Task: estimate the r2SCAN+rVV10 result for Sn3WS6Se2 (P3m1, No. 156).
Answer: density 5.431 g/cm³, mean distance to the nearest neighbour 2.552 Å, lattice constant a 3.602 Å, lattice constant c 24.22 Å and mean distance from the W site to its 6 nearest neighbours 2.530 Å

Task: estimate the PBEsol result for K3Y2LuTe6 (C2/m, No. 12) (remark: doubtful).
Answer: mean electron effective mass 0.45 electron masses

Q: What does MACE-MPA-0 (machine-learned potential) give for VInO2 (R-3m, No. 166)?
A: The bulk modulus is 123 GPa.

Q: What does r2SCAN give for Cs3F2I (P-3m1, No. 164)?
A: The density is 4.442 g/cm³, the mean distance to the nearest neighbour is 3.188 Å, the lattice constant a is 4.579 Å, the lattice constant c is 11.61 Å and the mean distance from the I site to its 6 nearest neighbours is 3.747 Å.

Q: What does r2SCAN+rVV10 give for YInI4 (C2/m)?
A: The hole mass (harmonic mean over directions) is 0.458 m_e.

Q: What does PBEsol give for L12 Pd3Au?
A: The formation energy is -0.05 eV per atom.

Q: What does HSE06+D3(BJ) give for AuF2 (Cmce) (-2% uniaxial strain along [001])?
A: The volume is 16.0 Å³ per atom.

Q: What does HSE06 give for NaGeAs (P3m1, No. 156)?
A: The computed band gap is 0.77 eV.

Task: estimate the HSE06 result for LaAg5 (F-43m, No. 216) (remark: doubtful: it includes the strain energy of another functional's geometry).
Answer: formation energy -0.20 eV per atom

Task: estimate the SevenNet-0 (machine-learned potential) result for BaSr2GaO (P4/mmm, No. 123).
Answer: lowest optical phonon at the zone centre (negative if imaginary) 53.68 cm⁻¹

Task: estimate the HSE06 result for CuAl5 (P-3m1, No. 164) (remark: without LO-TO splitting).
Answer: highest zone-center phonon frequency 324 cm⁻¹

Task: estimate the HSE06 result for ordered AlP0.8As0.2 (Imm2, No. 44).
Answer: computed band gap 2.12 eV

Q: What does PBEsol give for Mg5CdO6 (P-6m2, No. 187)?
A: The onset of strong absorption (10 per μm) is 4.179 eV, the reflectance at 589 nm is 10.55 %, the refractive index at 589 nm is 1.951, the extinction coefficient at 589 nm is 0.125, the refractive index at 193 nm is 1.956 and the extinction coefficient at 193 nm is 0.499.

Q: What does LDA give for Pb5SnTe6 (C2/m, No. 12)?
A: The hole mass (harmonic mean over directions) is 0.108 m_e.

Q: What does PBEsol give for strontium iodide (P-62m, No. 189) (remark: without LO-TO splitting)?
A: The highest zone-center phonon frequency is 124 cm⁻¹.

Task: estimate the HSE06 result for In5GaP4Sb2 (C222, No. 21) (+0.5% [010] uniaxial strain) (remark: without LO-TO splitting).
Answer: highest zone-center phonon frequency 331 cm⁻¹